Formula & Symmetry & Method & Remark & Zone-centre longitudinal optic mode frequency [cm⁻¹] \\
\hline
double perovskite barium magnesium tungstate & #225 & HSE06+D3 & the highest of several & 738 \\